An ordered monolayer of the thiol C6H5F9S (R-SH → RS* + ½ H2, R = 1H,1H,2H,2H-perfluorohexyl) on pristine NiAl(110) (2.89 molecules per nm², 1 per cell) was studied in rev-vdW-DF2 (remark: this kind of calculation missed its lab check; such tilts were far too large), where its tilt of the tails from the surface normal equals 52 degrees.
Within rev-vdW-DF2, an ordered monolayer of the amine C12H27N (R-NH2 → RNH2*, R = dodecyl) on bare RuO2(110) (2.55 molecules per nm², 1 per cell) (remark: this kind of calculation missed its lab check; r2SCAN+rVV10's magnetism here may be an artefact; such tilts were far too large; without spin, though the layer may be magnetic) is found to have a tilt of the tails from the surface normal of 63 degrees.
An ordered monolayer of the phosphonic acid C12H11O3P (R-PO(OH)2 → RPO3H* + ½ H2, R = biphenyl-4-yl) on (111) face of bare platinum (3.75 molecules per nm², 1 per cell) was studied in rev-vdW-DF2 (remark: this kind of calculation missed its lab check; such tilts were far too large), where its tilt of the tails from the surface normal equals 32 degrees.
An ordered monolayer of the phosphonic acid C12H27O3P (R-PO(OH)2 → RPO3H* + ½ H2, R = dodecyl) on bare WC(0001), ending in W (4.55 molecules per nm², 1 per cell) was studied in rev-vdW-DF2 (remark: this kind of calculation missed its lab check; such tilts were far too large), where its tilt of the tails from the surface normal equals 38 degrees.
Within rev-vdW-DF2, an ordered monolayer of the carboxylic acid C7H5F9O2 (R-COOH → RCOO* + ½ H2, R = 1H,1H,2H,2H-perfluorohexyl) on (111) face of bare iridium (2.62 molecules per nm², 1 per cell) (remark: this kind of calculation missed its lab check; such tilts were far too large) is found to have a tilt of the tails from the surface normal of 60 degrees.
An ordered monolayer of the alkyne C12H5F17 (R-C≡CH → RCC* + ½ H2, R = 1H,1H,2H,2H-perfluorodecyl) on (111) face of bare rhodium (2.68 molecules per nm², 1 per cell) was studied in rev-vdW-DF2 (remark: this kind of calculation missed its lab check; such tilts were far too large), where its tilt of the tails from the surface normal equals 49 degrees.
Within rev-vdW-DF2, an ordered monolayer of the carboxylic acid C13H23F3O2 (R-COOH → RCOO* + ½ H2, R = 12,12,12-trifluorododecyl) on (111) face of bare aluminum (3.63 molecules per nm², 1 per cell) (remark: this kind of calculation missed its lab check; such tilts were far too large) is found to have a tilt of the tails from the surface normal of 48 degrees.
An ordered monolayer of the carboxylic acid C13H23F3O2 (R-COOH → RCOO* + ½ H2, R = 12,12,12-trifluorododecyl) on (110) face of bare tungsten (4.72 molecules per nm², 1 per cell) was studied in rev-vdW-DF2 (remark: this kind of calculation missed its lab check; such tilts were far too large; a carboxylate has bent over, and binds through its carbon too), where its tilt of the tails from the surface normal equals 35 degrees.
An ordered monolayer of the phosphonic acid C18H39O3P (R-PO(OH)2 → RPO3H* + ½ H2, R = octadecyl) on (0001) face of bare titanium (4.49 molecules per nm², 1 per cell) was studied in rev-vdW-DF2 (remark: this kind of calculation missed its lab check; r2SCAN+rVV10's magnetism here may be an artefact; such tilts were far too large; without spin, though the layer may be magnetic), where its tilt of the tails from the surface normal equals 40 degrees.
Within rev-vdW-DF2, an ordered monolayer of the carboxylic acid C8H8O2 (R-COOH → RCOO* + H*, R = benzyl, H* on a surface anion) on pristine m-HfO2(-111) (2.29 molecules per nm², 1 per cell) (remark: this kind of calculation missed its lab check; such tilts were far too large) is found to have a tilt of the tails from the surface normal of 90 degrees.
Within rev-vdW-DF2, an ordered monolayer of the phosphonic acid C6H7O3P (R-PO(OH)2 → RPO3H* + H*, R = phenyl, H* on a surface anion) on pristine AlN(10-10) (3.24 molecules per nm², 1 per cell) (remark: this kind of calculation missed its lab check; such tilts were far too large; protons moved, so the layer isn't quite the equation's product) is found to have a tilt of the tails from the surface normal of 27 degrees.
Within rev-vdW-DF2, an ordered monolayer of the phosphonic acid C6H7O3P (R-PO(OH)2 → RPO3H* + ½ H2, R = phenyl) on pristine TiC(100) (3.57 molecules per nm², 1 per cell) (remark: this kind of calculation missed its lab check; such tilts were far too large) is found to have a tilt of the tails from the surface normal of 39 degrees.
An ordered monolayer of the phosphonic acid C18H39O3P (R-PO(OH)2 → RPO3H* + H*, R = octadecyl, H* on a surface anion) on pristine GaN(10-10) (3.04 molecules per nm², 1 per cell) was studied in rev-vdW-DF2 (remark: this kind of calculation missed its lab check; such tilts were far too large; protons moved, so the layer isn't quite the equation's product), where its tilt of the tails from the surface normal equals 58 degrees.
An ordered monolayer of the thiol C12H26S (R-SH → RS* + ½ H2, R = dodecyl) on (111) face of bare palladium (5.09 molecules per nm², 1 per cell) was studied in rev-vdW-DF2 (remark: this kind of calculation missed its lab check; r2SCAN+rVV10's magnetism here may be an artefact; such tilts were far too large), where its tilt of the tails from the surface normal equals 29 degrees.
Within rev-vdW-DF2, an ordered monolayer of the amine C12H27N (R-NH2 → RNH2*, R = dodecyl) on pristine RuAl(110) (3.99 molecules per nm², 1 per cell) (remark: this kind of calculation missed its lab check; r2SCAN+rVV10's magnetism here may be an artefact; such tilts were far too large) is found to have a tilt of the tails from the surface normal of 48 degrees.
Within rev-vdW-DF2, an ordered monolayer of the amine C4H11N (R-NH2 → RNH2*, R = butyl) on adsorbate-free β-phase Ga2O3(010) (1.46 molecules per nm², 1 per cell) (remark: this kind of calculation missed its lab check; such tilts were far too large) is found to have a tilt of the tails from the surface normal of 78 degrees.